DFT results

crystal; symmetry; functional; result
RbSrPu2I8; P2/m; r2SCAN+U; "free-carrier plasma frequency 0.33 eV; Fermi velocity vF (rms) 0.65 ×10⁵ m/s; ρ0λ product 315 ×10⁻¹⁶ Ω m²; minimum plasma energy ħω_p 0.02 eV; plasma frequency along the direction where it is highest 0.56 eV; ρλ product along the best axis 107 ×10⁻¹⁶ Ω m²"
BiSc6Sb5; C2/m; r2SCAN+rVV10; "free-carrier plasma frequency 2.66 eV; Fermi velocity vF (rms) 6.88 ×10⁵ m/s; ρ0λ product 48.7 ×10⁻¹⁶ Ω m²; minimum plasma energy ħω_p 2.61 eV; plasma frequency along the direction where it is highest 2.70 eV; ρλ product along the best axis 47.3 ×10⁻¹⁶ Ω m²"
GaPt7Ca2P3; I-4m2; DFT (r2SCAN); "free-carrier plasma frequency 2.37 eV; Fermi velocity vF (rms) 3.34 ×10⁵ m/s; ρ0λ product 31.6 ×10⁻¹⁶ Ω m²; minimum plasma energy ħω_p 0.82 eV; plasma frequency along the direction where it is highest 2.84 eV; ρλ product along the best axis 22.2 ×10⁻¹⁶ Ω m²"
Au7Ca3Si4; Imm2; DFT (r2SCAN); "free-carrier plasma frequency 3.88 eV; Fermi velocity vF (rms) 5.72 ×10⁵ m/s; ρ0λ product 21.8 ×10⁻¹⁶ Ω m²; minimum plasma energy ħω_p 2.90 eV; plasma frequency along the direction where it is highest 5.03 eV; ρλ product along the best axis 13.2 ×10⁻¹⁶ Ω m²"
SrGe3; I4/mmm; DFT (r2SCAN); "free-carrier plasma frequency 4.76 eV; Fermi velocity vF (rms) 7.51 ×10⁵ m/s; ρ0λ product 17.9 ×10⁻¹⁶ Ω m²; minimum plasma energy ħω_p 2.61 eV; plasma frequency along the direction where it is highest 5.53 eV; ρλ product along the best axis 13.9 ×10⁻¹⁶ Ω m²"
ZnAuYLa; F-43m; DFT (r2SCAN); "free-carrier plasma frequency 4.44 eV; Fermi velocity vF (rms) 5.61 ×10⁵ m/s; ρ0λ product 14.6 ×10⁻¹⁶ Ω m²"
Mg3ZnGa; C2/m; DFT (r2SCAN); "free-carrier plasma frequency 6.45 eV; Fermi velocity vF (rms) 10.1 ×10⁵ m/s; ρ0λ product 12.5 ×10⁻¹⁶ Ω m²; minimum plasma energy ħω_p 5.38 eV; plasma frequency along the direction where it is highest 7.71 eV; ρλ product along the best axis 9.49 ×10⁻¹⁶ Ω m²"
ordered In3.5Ga1.5Sn; P2/m; DFT (r2SCAN); "free-carrier plasma frequency 5.28 eV; Fermi velocity vF (rms) 8.47 ×10⁵ m/s; ρ0λ product 15.9 ×10⁻¹⁶ Ω m²; minimum plasma energy ħω_p 4.58 eV; plasma frequency along the direction where it is highest 6.04 eV; ρλ product along the best axis 12.7 ×10⁻¹⁶ Ω m²"
TaMnRuGa; F-43m; DFT (r2SCAN); "free-carrier plasma frequency 3.01 eV; Fermi velocity vF (rms) 3.24 ×10⁵ m/s; ρ0λ product 18.3 ×10⁻¹⁶ Ω m²"
Ag2CuRhO4; P2/m; r2SCAN+U; "free-carrier plasma frequency 1.81 eV; Fermi velocity vF (rms) 2.07 ×10⁵ m/s; ρ0λ product 33.8 ×10⁻¹⁶ Ω m²; minimum plasma energy ħω_p 1.47 eV; plasma frequency along the direction where it is highest 2.24 eV; ρλ product along the best axis 21.5 ×10⁻¹⁶ Ω m²"
Sn3InMg2; Cmmm; DFT (r2SCAN); "free-carrier plasma frequency 7.86 eV; Fermi velocity vF (rms) 11.8 ×10⁵ m/s; ρ0λ product 9.81 ×10⁻¹⁶ Ω m²; minimum plasma energy ħω_p 7.17 eV; plasma frequency along the direction where it is highest 8.29 eV; ρλ product along the best axis 9.17 ×10⁻¹⁶ Ω m²"
Mg2Rh4AlGe; P4/mmm; DFT (r2SCAN); "free-carrier plasma frequency 4.68 eV; Fermi velocity vF (rms) 7.82 ×10⁵ m/s; ρ0λ product 19.8 ×10⁻¹⁶ Ω m²; minimum plasma energy ħω_p 4.46 eV; plasma frequency along the direction where it is highest 4.78 eV; ρλ product along the best axis 19.1 ×10⁻¹⁶ Ω m²"
AuSb2As; Pmm2; DFT (r2SCAN); "free-carrier plasma frequency 6.97 eV; Fermi velocity vF (rms) 12.0 ×10⁵ m/s; ρ0λ product 12.6 ×10⁻¹⁶ Ω m²; minimum plasma energy ħω_p 6.27 eV; plasma frequency along the direction where it is highest 7.63 eV; ρλ product along the best axis 11.1 ×10⁻¹⁶ Ω m²"
IrZr10Sb5; I422; DFT (r2SCAN); "free-carrier plasma frequency 2.01 eV; Fermi velocity vF (rms) 2.16 ×10⁵ m/s; ρ0λ product 30.2 ×10⁻¹⁶ Ω m²; minimum plasma energy ħω_p 1.31 eV; plasma frequency along the direction where it is highest 2.95 eV; ρλ product along the best axis 15.6 ×10⁻¹⁶ Ω m²"
Cm6ZrO12; R-3; DFT (r2SCAN); "free-carrier plasma frequency 0.64 eV; Fermi velocity vF (rms) 0.86 ×10⁵ m/s; ρ0λ product 110 ×10⁻¹⁶ Ω m²; minimum plasma energy ħω_p 0.59 eV; plasma frequency along the direction where it is highest 0.67 eV; ρλ product along the best axis 105 ×10⁻¹⁶ Ω m²"
HfTi2MnCo8; R3m; DFT (r2SCAN); "free-carrier plasma frequency 2.87 eV; Fermi velocity vF (rms) 2.25 ×10⁵ m/s; ρ0λ product 15.4 ×10⁻¹⁶ Ω m²; minimum plasma energy ħω_p 2.69 eV; plasma frequency along the direction where it is highest 2.95 eV; ρλ product along the best axis 14.6 ×10⁻¹⁶ Ω m²"